Within r2SCAN molecular dynamics, a recoiling P atom in InP (F-43m) (bonded to 4 In, 144-atom cell at 0 K, kicked about 3° off [100], 52° from pointing at a bonded neighbour, on a line that passes 1.9 Å from the In atom 4.5 Å ahead) is found to have a maximum PKA displacement at a recoil energy of 6.91 eV of 1.73 Å, a maximum PKA displacement at a recoil energy of 8.29 eV of 2.44 Å, a maximum PKA displacement at a recoil energy of 9.95 eV of 3.11 Å, a maximum PKA displacement at a recoil energy of 10.9 eV of 6.09 Å and a maximum PKA displacement at a recoil energy of 11.9 eV of 5.52 Å.